Simulation summary

1. HgN2I2 (space group C2/m): r2SCAN+rVV10 average volume per atom 31.1 Å³/atom
2. Fe2TiV3(PO4)6 (space group P1): r2SCAN+U total magnetic moment per atom 0.36 μB/atom
3. SrAcAgTe3 (space group P21/m): r2SCAN+rVV10 mean atoms-in-molecules (AIM) basin volume for Ag 22.3 Å^3, mean atoms-in-molecules (AIM) basin volume for Sr 21.1 Å^3, mean atoms-in-molecules (AIM) basin volume for Ac 26.8 Å^3, mean atoms-in-molecules (AIM) basin volume for Te 47.1 Å^3
4. Ba4Am3O10 (space group I4/mmm): DFT-HSE06 calculated band gap Eg 0.05 eV
5. Ba3Ga4Al2 (space group C2/m): DFT-r2SCAN mean atoms-in-molecules (AIM) basin volume for Ba 29.7 Å^3, mean atoms-in-molecules (AIM) basin volume for Ga 31.2 Å^3, mean atoms-in-molecules (AIM) basin volume for Al 20.2 Å^3
6. Pd3Cu (space group Imm2): DFT-r2SCAN intensity reflection coefficient at 450 nm 60 %, intensity reflection coefficient at 550 nm 65 %, intensity reflection coefficient at 633 nm 64 %, intensity reflection coefficient at 650 nm 64 %
7. Rb4Dy3ScSe8 (space group R-3m): r2SCAN+rVV10 Sc–Se nearest-neighbor distance 2.78 Å, Dy–Se nearest-neighbor distance 2.86 Å, Rb–Se nearest-neighbor distance 3.37 Å
8. Ga2Si2O7 (space group C2/m): r2SCAN shifted to the HSE06 gap n (λ = 589 nm, E nearly ⊥ ab) 1.73, refractive index nb at 589 nm 1.74, refractive index at 589 nm in a direction 4° from the a axis 1.78